DFT-PBE run on SiGe (space group Fmmm) finished: volume per atom = 23 Å^3/atom
r2SCAN+rVV10 run on BaPbGe2O6 (space group P4/mmm) finished: volume per atom = 12 Å^3/atom
MACE-MPA-0 (machine-learned potential) run on FeRhNi2 (space group F-43m) finished: volume per atom = 12 Å^3/atom
PET-OMat-S (machine-learned potential) run on RbSr3AsSe2 (space group P4/mmm) finished: volume per atom = 38 Å^3/atom